Computed values

We ran rVV10 on Ti2Br5F [Amm2] and found that its enthalpy of formation is -1.79 eV atom⁻¹. When intermetallic CaMg3La2Pt4 [C222] is calculated with r2SCAN, the volume is 22.2 Å³/atom. When NOCl [Pnma] is calculated with MACE-MPA-0+D3(BJ) (machine-learned potential), the volume is 20.3 Å³/atom. We ran MACE-MPA-0 (machine-learned potential) on Cd4HgSe5 [I-4] and found that its C44 is 19.17 GPa, its polycrystalline Poisson's ratio ν (Hill average) is 0.351, its longitudinal sound speed in the polycrystalline material is 3.121 km s⁻¹, its transverse acoustic velocity vT in polycrystalline form is 1.494 km s⁻¹ and its Debye temperature from elastic constants is 160.1 K. When lutetium copper oxide (LuCuO3) [Pbcm] (applied [010]–[001] shear of +2.25%) is calculated with PBEsol, the mh* (harmonic average over directions) is 1.110 m0, the median energy of optical excitations is 2.309 eV, the elastic strain energy is 1.167 meV atom⁻¹ and the tangential stress is 1.430 GPa. We ran r2SCAN on TiRu4In [F-43m] and found that its DOS near EF (about ±0.2 eV) is 1.056 states/eV per atom, its arithmetic mean of the Voigt and Reuss shear moduli is 54.56 GPa, its aggregate Young's modulus Y (VRH) is 151.5 GPa, its C11 is 280.4 GPa, its C12 is 199.4 GPa and its C44 is 66.59 GPa. We ran SCAN+rVV10 on intermetallic Ni2Cu3 [Immm] (+2% (100) biaxial strain, out-of-plane dimension fixed) and found that its computed bandgap is 0.00 eV. When magnesium tin phosphide (MgSn2P2) [R-3m] is calculated with PBEsol, the softest optical mode frequency at q = 0 (negative if unstable) is 75.04 cm-1. We ran r2SCAN on μ-Co6Ta7 (at a pressure of 1.5 GPa) and found that its length of lattice vector a is 4.925 Å, its c-axis lattice parameter is 25.99 Å, its ρ_calc is 14.79 g/cm3, its mean NN distance is 2.534 Å, its shortest Co–neighbor distance in the first coordination shell is 2.405 Å and its longest Co bond length in the first coordination shell is 3.000 Å. When Sn2S3Se [C2/m] is calculated with r²SCAN+D3(BJ), the enthalpy of formation is -0.54 eV atom⁻¹. We ran PET-MAD-S 1.6 (machine-learned potential) on HfRh6Au2 [Immm] (remark: without LO-TO splitting) and found that its ω_max(Γ) is 203 cm-1. When SeO2Cl2 [Fdd2] (at a pressure of 8 GPa) is calculated with r²SCAN+D3(BJ), the volume is 16.8 Å³/atom. We ran PBEsol+DMFT on ruthenium germanide (Ru3Ge) [Fm-3m] and found that its largest long-lived d-shell local moment in the paramagnetic state is 0.724 Bohr magnetons, its maximum short-time (τ = 0) d-shell moment is 1.683 Bohr magnetons and its quasiparticle mass enhancement is 1.565. When strontium chromium fluoride (SrCrF6) [R-3m] is calculated with optB88-vdW+U, the largest atomic spin magnetic moment is 2.170 Bohr magnetons. We ran PBEsol on Ti3MnPt12 [Im-3m] and found that its DOS near EF (about ±0.4 eV) is 0.496 states/eV per atom, its spin polarization ratio near the Fermi energy is 12.71 %, its arithmetic mean of the Voigt and Reuss shear moduli is 117.9 GPa, its aggregate Young's modulus Y (VRH) is 307.4 GPa, its C11 is 371.8 GPa and its C12 is 205.2 GPa. When Sr3Nb2TiO9 [P-3m1] is calculated with HISS, the computed bandgap is 0.00 eV.